Calculated properties

* tetragonal La2Pt3AgZn4 (P-4m2): DFT (r2SCAN) atomic volume 19.6 Å^3/atom